Simulation summary

HSE06 gives V_O near the a-Al2O3/a-SiO2 interface (layer: amorphous Al2O3, distance from interface 1: 2.6 Å, bonded atoms: 3 Al) (remark: one site in one model; a metastable level; the glass itself may hold the carrier; not converged with the cell's size; this method missed its lab check; includes rebonding) a vertical charge transition level above the VBM of amorphous Al2O3 (charge -2 → -1) of 2.94 eV, an ionic relaxation energy in charge state -1 after a vertical transition from charge state -2 of 1.98 eV and a mass-weighted displacement ΔQ between charge states -1 and -2 of 10.4 amu^½ Å.